Formula	Symmetry	Method	Result
KBaVS4	P21/m	r²SCAN+rVV10	mean Bader charge (K) 0.85 e; mean Bader charge (Ba) 1.49 e; mean Bader charge (V) 1.60 e; mean Bader charge (S) -0.98 e
cubic Nd3Te4	I-43d	r²SCAN+rVV10	mean Bader charge (Nd) 1.64 e; mean Bader charge (Te) -1.23 e
orthorhombic V2FeCoP2	Pmc2_1	r²SCAN	mean Bader charge (V) 1.19 e; mean Bader charge (Fe) 0.01 e; mean Bader charge (Co) -0.16 e; mean Bader charge (P) -1.11 e
tetragonal CaIrSn5	P4/mmm	r²SCAN	mean Bader charge (Ca) 1.36 e; mean Bader charge (Ir) -1.26 e; mean Bader charge (Sn) -0.02 e